r²SCAN+rVV10 predicts that La₆RuSe₅ (C2/m, no. 12) has a Ru magnetic moment of -0.10 Bohr magnetons.
r2SCAN gives CoPt (I4₁/amd, no. 141) a Co magnetic moment of 2.14 Bohr magnetons and a Pt magnetic moment of 0.42 Bohr magnetons. In experiments on CoPt (CuAuI type, P4/mmm), the ordered moment is 1.6 μB (for Co, ordered) and the ordered moment is 0.25 μB (for Pt, ordered).
r2SCAN predicts that Gd₂In (P6₃/mmc, no. 194) has an In magnetic moment of -0.14 Bohr magnetons.
r²SCAN+U gives NpCm₂O₆ (P3̄m1, no. 164) a Np magnetic moment of 1.82 Bohr magnetons and a μ_Cm of 6.17 Bohr magnetons.
r2SCAN gives YAg₂CuF₈ (P1̄, no. 2) an Ag magnetic moment of -0.31 Bohr magnetons and a Cu magnetic moment of 0.71 Bohr magnetons.
r2SCAN gives ScFeCo (Imma, no. 74) a Sc magnetic moment of -0.54 Bohr magnetons, a Fe magnetic moment of 2.65 Bohr magnetons and a Co magnetic moment of 1.65 Bohr magnetons.
r²SCAN+U predicts that KPuSn₂F₈ (P1̄, no. 2) has a Pu magnetic moment of 4.33 Bohr magnetons.
r²SCAN+U gives CuMnAm₂O₆ (P2₁/c, no. 14) a Cu magnetic moment of -0.58 Bohr magnetons, a Mn magnetic moment of 2.81 Bohr magnetons and an Am magnetic moment of 5.29 Bohr magnetons.
r²SCAN+rVV10 gives Cr2SeSBr2 (Pmm2) a Se magnetic moment of -0.13 Bohr magnetons and a S magnetic moment of -0.13 Bohr magnetons.
r²SCAN+rVV10 predicts that C₂₈H₄₆Mn (P1̄, no. 2) has a Mn magnetic moment of 0.89 Bohr magnetons.
r²SCAN+rVV10 gives CrNbSe₅ (P2₁/m, no. 11) a Cr magnetic moment of 2.81 Bohr magnetons and a Nb magnetic moment of 0.09 Bohr magnetons.
r2SCAN gives Hf₂TiCo₂Pd₂As₄ (Pm, no. 6) a Ti magnetic moment of -0.06 Bohr magnetons.
r²SCAN+rVV10 gives C₁₂H₃₂Cl₂CuN₄O₈ (P1̄, no. 2) a Cu magnetic moment of 0.57 Bohr magnetons.
r²SCAN+U gives Ba2PbPuO6 (Fm-3m) a Pu magnetic moment of 3.50 Bohr magnetons.
r2SCAN predicts that LaNiRu (Imma, no. 74) has a Ni magnetic moment of 0.15 Bohr magnetons and a Ru magnetic moment of 0.05 Bohr magnetons.
r²SCAN+rVV10 gives La₂Sc₂CBi₂ (I4/mmm, no. 139) a La magnetic moment of 0.08 Bohr magnetons and a Sc magnetic moment of 0.13 Bohr magnetons.
r²SCAN+U gives LiTl₂PuBr₆ (P2₁/c, no. 14) a Pu magnetic moment of 4.80 Bohr magnetons.
r2SCAN gives V₂CrCoIr₂Al₂ (P4̄m2, no. 115) a V magnetic moment of 0.78 Bohr magnetons, a Cr magnetic moment of -1.84 Bohr magnetons and a Co magnetic moment of 1.51 Bohr magnetons.
r²SCAN+U gives Ca₂LaMoO₆ (P2₁/c, no. 14) a Mo magnetic moment of 0.53 Bohr magnetons.
r2SCAN gives La₄RuAl (C2/c, no. 15) a Ru magnetic moment of 0.06 Bohr magnetons.
r2SCAN predicts that Sc₂Fe₅GeB₂ (P4/mbm, no. 127) has a Sc magnetic moment of -0.37 Bohr magnetons, a Ge magnetic moment of -0.08 Bohr magnetons and a B magnetic moment of -0.18 Bohr magnetons.
r²SCAN+rVV10 predicts that Na₂MnScTe₄ (P2/m, no. 10) has a Mn magnetic moment of 4.19 Bohr magnetons and a Sc magnetic moment of 0.03 Bohr magnetons.
r2SCAN gives Fe₄Co₃Rh (P4/mmm, no. 123) a Fe magnetic moment of 3.18 Bohr magnetons and a Rh magnetic moment of 1.02 Bohr magnetons.
r2SCAN gives Hf₂MnCo₅B₂ (P4/mbm, no. 127) a Hf magnetic moment of -0.14 Bohr magnetons, a Mn magnetic moment of 3.50 Bohr magnetons and a B magnetic moment of -0.03 Bohr magnetons.
r2SCAN predicts that Mn₃Co₄Sb (I4/mmm, no. 139) has a Co magnetic moment of 1.18 Bohr magnetons and a Sb magnetic moment of -0.05 Bohr magnetons.
r2SCAN predicts that Cu₆VWSe₈ (F4̄3m, no. 216) has a V magnetic moment of 0.96 Bohr magnetons and a W magnetic moment of 0.03 Bohr magnetons.
r²SCAN+rVV10 gives CePaSe4 (P4/mmm) a Ce magnetic moment of 0.91 Bohr magnetons and a Pa magnetic moment of 0.16 Bohr magnetons.
r²SCAN+U predicts that CeMnO₄ (I4̄m2, no. 119) has a Mn magnetic moment of 2.79 Bohr magnetons.
r2SCAN gives Mn₂ZrAl (Fm3̄m, no. 225) a Mn magnetic moment of 3.37 Bohr magnetons, a Zr magnetic moment of -0.61 Bohr magnetons and an Al magnetic moment of -0.12 Bohr magnetons.
r2SCAN predicts that scheelite-type europium orthoniobate has a Eu magnetic moment of 5.97 Bohr magnetons.
r²SCAN+rVV10 gives AlCrS₃ (Cmc2₁, no. 36) a Cr magnetic moment of 2.76 Bohr magnetons.
r2SCAN predicts that Rb3EuF6 (R-3m) has a Eu magnetic moment of 5.87 Bohr magnetons.